Calculations on the gas-phase reaction MoO2Br2 + SiH3OH → MoO2(OSiH3)Br + HBr (second reactant: a molecular model of a lone silanol, in its smallest model; surface modeled: silica) with transition-state theory with Eckart tunneling on CCSD(T)//ωB97X-D3(BJ) (remark: not checked against measurements; its basis overbinds saddles with such heavy atoms, so the barrier is probably too low) yield a log₁₀[k∞(100 °C)/(cm³ molec⁻¹ s⁻¹)] of -19.8, a log₁₀[k∞(200 °C)/(cm³ molec⁻¹ s⁻¹)] of -18.7, a log₁₀[k∞(300 °C)/(cm³ molec⁻¹ s⁻¹)] of -18.0 and a log₁₀[k∞(400 °C)/(cm³ molec⁻¹ s⁻¹)] of -17.5.

With LAK on r²SCAN geometries, we obtain for a Zn atom (bonded to 4 O; 2.75 Å from the defect) at interstitial H (charge +1; as a hydroxyl; nearest metals Zn at 2.3 Å, Zn at 2.5 Å, In at 2.7 Å, Zn at 2.7 Å and In at 2.9 Å) in indium zinc oxide (amorphous, 1 In per 1 Zn) (remark: such values missed their lab check; a learned potential made the glass; includes a lasting rearrangement of the glass) a ⁶⁷Zn NMR quadrupolar coupling parameter C_Q of -22.1 MHz.

Calculations on a Si atom (bonded to 3 Cl and Si, and to N of the surface) of intact adsorbed Si2Cl6 on (0001) surface of β-Si3N4 with NH2 and NH coverages of 6.0 and 6.0 nm⁻² (coverage 0.67 per nm²) with r²SCAN ΔSCF on r²SCAN+rVV10 geometries (remark: not checked against measurements) yield a Si 2p3/2 binding energy minus that of Si bonded to 3 Cl and Si in gaseous Si2Cl6 of -2.59 eV, a Si 2p3/2 BE shift due to initial-state effects (ref. Si bound to 3 Cl and Si in Si2Cl6 vapour) of -1.48 eV and a core-hole screening contribution to the Si 2p3/2 binding energy shift with respect to Si bound to 3 Cl and another Si in gaseous Si2Cl6 of -1.11 eV.

Calculations on Li (metallic lithium) (No. 229) with r²SCAN + Boltzmann transport with electron-phonon scattering yield an intrinsic (phonon-limited) resistivity ρ at 295 K of 9.86 micro-ohm cm and an electron mean free path λ at 295 K, from the ρλ product and the phonon-limited resistivity of 9.81 nm.